First-principles data

- SrCuInS3 [P21/m], (010) surface, 7.8 Å film: HISS (remark: doubtful: it includes the strain energy of another functional's geometry) surface energy 0.4 J/m²
- BiSeBr [P63mc], sheet, 4 layers: HSE06+D3 (remark: doubtful) electron affinity 5.8 eV
- Hg2Zn4S5Se [P3m1, no. 156], neutral mercury vacancy (V_Hg) (site 2 of 2), simulation box of 36 atoms: GGA-PBEsol (remark: doubtful: the moment doesn't fit the electron count, so bands are partly filled on this k-mesh) net spin moment of the cell 0.715 μB, largest spin moment on one atom 0.100 μB
- Ru2NiCuAl4 [Pmmm, no. 47]: GGA-PBEsol density of states within about 0.4 eV of the Fermi level 0.309 states/eV per atom
- WMoS4 [Cm], Nb substituting for Mo (site 1 of 2), 1 in 6: GGA-PBEsol calculated gap between filled and empty levels 0.000 eV
- YSc2N3 [Pmmn], C substituting for N (next to 4 Sc and 2 Y), 4.17% C: r2SCAN meta-GGA (remark: doubtful: the moment doesn't fit the electron count, so bands are partly filled on this k-mesh) net spin moment of the cell 0.694 μB, largest spin moment on one atom 0.312 μB
- MgIn2Ga2 (100) [P4/mbm, no. 127], slab thickness = 7.2 Å: PET-MAD-S 1.6 (machine-learned potential) surface energy 0.5 J/m²
- Rh6BSn4 [P63/mmc], P substituting for B, 1 in 4: r2SCAN meta-GGA lattice constant a 5.611 Å, lattice constant c 13.99 Å, mean distance from the doped site to its 6 nearest neighbours 2.243 Å, change in volume per atom 1.690 %
- Ni3Ge2 [Pmma]: HSE06 hybrid DFT density of states within about 0.2 eV of the Fermi level 0.368 states/eV per atom
- Ta5Mo2 (101) [I4/mmm, no. 139], slab thickness = 9.6 Å: HSE06 hybrid DFT density of states within about 0.2 eV of the Fermi level 0.605 states/eV per atom
- Ba2SnBi2 [Immm, no. 71]: GGA-PBEsol density of states within about 0.2 eV of the Fermi level 0.517 states/eV per atom
- SrPdAs [P6_3/mmc, no. 194], palladium-site cobalt (Co_Pd), 1-in-8 replacement: r2SCAN meta-GGA (remark: doubtful) density of states within about 0.4 eV of the Fermi level 0.401 states/eV per atom